LAK with a full core hole on r2SCAN geometries predicts that an O atom (neighbours Zn at 1.98 Å (which has 4 O), Zn at 2.02 Å (4 O), Zn at 2.10 Å (3 O), Zn at 2.16 Å (4 O), Zn at 2.30 Å (4 O); 2.86 Å from the defect) at an O vacancy (charge 0; the missing O was bonded to 4 Zn; nearest metals Zn at 1.5 Å, Zn at 1.5 Å, Zn at 1.9 Å, Zn at 2.4 Å and Zn at 3.4 Å) in amorphous GaZnO_x (Ga/Zn = 1/5) (remark: such values missed their lab check; a learned potential made the glass) has an O K-edge XAS onset shift vs. the same atom in the defect-free structure of -0.64 eV and a defect-induced shift of the same atom's O K-edge absorption centroid of -0.03 eV.
LAK with a full core hole on r2SCAN geometries gives an O atom (of a hydroxyl; neighbours Zn at 1.98 Å (which has 4 O), Zn at 2.05 Å (4 O), Zn at 2.08 Å (4 O); H at 0.997 Å; 1.0 Å from the defect) at interstitial H (charge +1; as a hydroxyl; nearest metals Zn at 2.4 Å, Zn at 2.4 Å, Zn at 2.5 Å, Ga at 2.6 Å and Zn at 2.6 Å) in amorphous In-Ga-Zn oxide (In:Ga:Zn = 1:3:6) (remark: such values missed their lab check; a learned potential made the glass) an O K-edge XAS onset shift vs. the same atom in the defect-free structure of 1.88 eV and a defect-induced shift of the same atom's O K-edge absorption centroid of 1.40 eV.
r2SCAN with half a core hole predicts that an O atom (neighbours Ga at 1.86 Å (which has 4 O), Ga at 1.94 Å (5 O), Zn at 2.05 Å (5 O), In at 2.36 Å (6 O); 2.26 Å from the defect) at an O vacancy (charge +2; the missing O was bonded to 1 In, 2 Ga and 1 Zn; nearest metals In at 2.3 Å, Ga at 2.3 Å, Ga at 2.4 Å, Zn at 2.9 Å and Ga at 3.0 Å) in amorphous In-Ga-Zn oxide (In:Ga:Zn = 3:2:1) (remark: such values missed their lab check; a learned potential made the glass) has an O K-edge XAS onset shift vs. the same atom in the defect-free structure of -0.57 eV and a defect-induced shift of the same atom's O K-edge absorption centroid of -0.08 eV.
r2SCAN with half a core hole gives an O atom (of a hydroxyl; neighbours In at 2.17 Å (which has 6 O), In at 2.17 Å (6 O); H at 0.973 Å; 0.97 Å from the defect) at interstitial H (charge +1; as a hydroxyl; nearest metals In at 2.4 Å, In at 2.6 Å, Ga at 2.9 Å, Ga at 3.0 Å and Zn at 3.2 Å) in InGaZnO4 (amorphous, low density, 5.24 g/cm³) (remark: such values missed their lab check; a learned potential made the glass) an O K-edge XAS onset shift vs. the same atom in the defect-free structure of 2.02 eV and a defect-induced shift of the same atom's O K-edge absorption centroid of 1.04 eV.
LAK with a full core hole on r2SCAN geometries predicts that an O atom (neighbours Ga at 1.85 Å (which has 4 O), Ga at 1.88 Å (3 O), Zn at 2.18 Å (5 O); 2.71 Å from the defect) at an O vacancy (charge 0; the missing O was bonded to 3 Ga; nearest metals Ga at 1.5 Å, Ga at 1.9 Å, Ga at 2.5 Å, Ga at 3.1 Å and Ga at 3.5 Å) in amorphous GaZnO_x (Ga/Zn = 5/1) (remark: such values missed their lab check; a learned potential made the glass) has an O K-edge XAS onset shift vs. the same atom in the defect-free structure of -0.61 eV and a defect-induced shift of the same atom's O K-edge absorption centroid of -0.27 eV.
r2SCAN with a full core hole gives an O atom (of a hydroxyl; neighbours Zn at 1.98 Å (which has 4 O), In at 2.17 Å (6 O), Zn at 2.19 Å (5 O); H at 1.013 Å; 1.01 Å from the defect) at interstitial H (charge +1; as a hydroxyl; nearest metals Zn at 2.4 Å, Zn at 2.5 Å, In at 2.5 Å, Ga at 2.7 Å and In at 2.7 Å) in amorphous phase of In-Ga-Zn-O with 2:1:3 cation stoichiometry (remark: such values missed their lab check; a learned potential made the glass; includes a lasting rearrangement of the glass) an O K-edge XAS onset shift vs. the same atom in the defect-free structure of 2.11 eV and a defect-induced shift of the same atom's O K-edge absorption centroid of 1.29 eV.
LAK with a full core hole on r2SCAN geometries predicts that an O atom (neighbours Zn at 1.94 Å (which has 3 O), Zn at 1.97 Å (4 O), Zn at 1.99 Å (3 O), Zn at 2.03 Å (4 O); 2.61 Å from the defect) at an O vacancy (charge 0; the missing O was bonded to 2 In and 2 Zn; nearest metals In at 1.7 Å, Zn at 1.7 Å, In at 2.4 Å, Zn at 2.7 Å and Zn at 3.1 Å) in amorphous phase of In-Ga-Zn-O with 5:1:6 cation stoichiometry (remark: such values missed their lab check; a learned potential made the glass) has an O K-edge XAS onset shift vs. the same atom in the defect-free structure of -0.21 eV and a defect-induced shift of the same atom's O K-edge absorption centroid of -0.11 eV.
r2SCAN with half a core hole predicts that an O atom (neighbours Ga at 1.87 Å (which has 4 O), In at 2.06 Å (7 O), In at 2.18 Å (6 O); 3.84 Å from the defect) at an O vacancy (charge 0; the missing O was bonded to 1 In and 2 Ga; nearest metals Ga at 1.5 Å, In at 1.5 Å, Ga at 2.5 Å, Ga at 3.3 Å and In at 3.4 Å) in amorphous In-Ga oxide (In:Ga = 1:2) (remark: such values missed their lab check; a learned potential made the glass) has an O K-edge XAS onset shift vs. the same atom in the defect-free structure of -0.29 eV and a defect-induced shift of the same atom's O K-edge absorption centroid of -0.08 eV.
r2SCAN with half a core hole gives an O atom (neighbours Zn at 2.01 Å (which has 4 O), Zn at 2.02 Å (4 O), In at 2.17 Å (5 O), In at 2.36 Å (5 O); 2.58 Å from the defect) at an O vacancy (charge +2; the missing O was bonded to 2 In and 2 Zn; nearest metals In at 2.4 Å, In at 2.5 Å, Zn at 2.5 Å, Zn at 2.9 Å and Zn at 2.9 Å) in amorphous InZnO_x (In/Zn = 1/3) (remark: such values missed their lab check; a learned potential made the glass) an O K-edge XAS onset shift vs. the same atom in the defect-free structure of -0.32 eV and a defect-induced shift of the same atom's O K-edge absorption centroid of -0.28 eV.
r2SCAN with a full core hole predicts that an O atom (neighbours Zn at 1.96 Å (which has 4 O), Zn at 1.98 Å (4 O), In at 2.14 Å (5 O), In at 2.46 Å (5 O); 3.73 Å from the defect) at an O vacancy (charge +2; the missing O was bonded to 5 Zn; nearest metals Zn at 2.0 Å, Zn at 2.1 Å, Zn at 2.1 Å, Zn at 2.5 Å and Zn at 2.5 Å) in amorphous In-Zn oxide (In:Zn = 1:2) (remark: such values missed their lab check; a learned potential made the glass; includes a lasting rearrangement of the glass) has an O K-edge XAS onset shift vs. the same atom in the defect-free structure of -0.05 eV and a defect-induced shift of the same atom's O K-edge absorption centroid of -0.25 eV.
r2SCAN with half a core hole gives an O atom (neighbours Ga at 1.88 Å (which has 4 O), In at 2.09 Å (5 O), In at 2.13 Å (5 O); 2.59 Å from the defect) at an O vacancy (charge +2; the missing O was bonded to 4 In; nearest metals In at 2.1 Å, In at 2.2 Å, In at 2.4 Å, In at 2.7 Å and In at 3.2 Å) in amorphous In-Ga oxide (In:Ga = 2:1) (remark: such values missed their lab check; a learned potential made the glass) an O K-edge XAS onset shift vs. the same atom in the defect-free structure of -0.50 eV and a defect-induced shift of the same atom's O K-edge absorption centroid of 0.15 eV.
r2SCAN with a full core hole predicts that an O atom (neighbours Ga at 1.82 Å (which has 5 O), Ga at 1.92 Å (5 O), Ga at 1.98 Å (5 O); 2.2 Å from the defect) at an O vacancy (charge 0; the missing O was bonded to 3 Ga; nearest metals Ga at 1.4 Å, Ga at 1.5 Å, Ga at 2.8 Å, Ga at 3.2 Å and Ga at 3.3 Å) in amorphous Ga2O3 (remark: such values missed their lab check; a learned potential made the glass) has an O K-edge XAS onset shift vs. the same atom in the defect-free structure of 0.01 eV and a defect-induced shift of the same atom's O K-edge absorption centroid of -0.59 eV.
r2SCAN with half a core hole predicts that an O atom (neighbours Ga at 1.91 Å (which has 4 O), Zn at 2.08 Å (4 O), In at 2.25 Å (5 O), In at 2.31 Å (5 O); 2.26 Å from the defect) at an O vacancy (charge +2; the missing O was bonded to 1 In and 2 Ga; nearest metals In at 2.2 Å, Ga at 2.2 Å, Ga at 2.3 Å, In at 3.4 Å and Zn at 3.4 Å) in amorphous In-Ga-Zn oxide (In:Ga:Zn = 2:3:1) (remark: such values missed their lab check; a learned potential made the glass) has an O K-edge XAS onset shift vs. the same atom in the defect-free structure of 0.23 eV and a defect-induced shift of the same atom's O K-edge absorption centroid of -0.54 eV.
r2SCAN with half a core hole predicts that an O atom (neighbours Ga at 1.80 Å (which has 4 O), In at 2.05 Å (6 O), In at 2.16 Å (6 O); 2.2 Å from the defect) at an O vacancy (charge +2; the missing O was bonded to 1 In and 2 Ga; nearest metals Ga at 2.3 Å, In at 2.5 Å, Ga at 2.6 Å, In at 3.1 Å and In at 3.6 Å) in amorphous phase of In-Ga-Zn-O with 2:1:1 cation stoichiometry (remark: such values missed their lab check; a learned potential made the glass) has an O K-edge XAS onset shift vs. the same atom in the defect-free structure of 0.19 eV and a defect-induced shift of the same atom's O K-edge absorption centroid of 0.23 eV.
r2SCAN with half a core hole gives an O atom (neighbours Zn at 1.94 Å (which has 4 O), Zn at 1.95 Å (4 O), In at 2.11 Å (5 O); 3.9 Å from the defect) at an O vacancy (charge 0; the missing O was bonded to 1 In and 3 Zn; nearest metals Zn at 1.6 Å, Zn at 2.1 Å, Zn at 2.3 Å, In at 2.6 Å and Zn at 3.3 Å) in amorphous InZnO_x (In/Zn = 1/5) (remark: such values missed their lab check; a learned potential made the glass) an O K-edge XAS onset shift vs. the same atom in the defect-free structure of -0.56 eV and a defect-induced shift of the same atom's O K-edge absorption centroid of 0.16 eV.
LAK with a full core hole on r2SCAN geometries predicts that an O atom (neighbours Ga at 1.85 Å (which has 4 O), Ga at 1.92 Å (4 O), Zn at 1.96 Å (4 O); 2.76 Å from the defect) at an O vacancy (charge 0; the missing O was bonded to 2 Ga and 1 Zn; nearest metals Zn at 1.5 Å, Ga at 1.9 Å, Ga at 2.4 Å, Zn at 3.2 Å and Zn at 3.4 Å) in amorphous GaZnO_x (Ga/Zn = 1/2) (remark: such values missed their lab check; a learned potential made the glass) has an O K-edge XAS onset shift vs. the same atom in the defect-free structure of -0.20 eV and a defect-induced shift of the same atom's O K-edge absorption centroid of -0.19 eV.